Calculated properties

crystal & space group & functional & result \\
\hline
Sc2MgZr4 & Cmmm & r2SCAN meta-GGA & net magnetic moment μ 0.1 μB per atom \\
CsAg2TaS4 & Ama2 & r²SCAN+rVV10 & principal component of the electric field gradient at the cesium site -4.55 ×10²¹ V/m²; cesium electric field gradient (EFG) asymmetry parameter 0.44; Cs NQCC (absolute value) 0.377 MHz; maximum cesium nuclear quadrupole resonance (NQR) frequency 0.079 MHz; principal component of the electric field gradient at the tantalum site -3.46 ×10²¹ V/m²; tantalum electric field gradient (EFG) asymmetry parameter 0.26 \\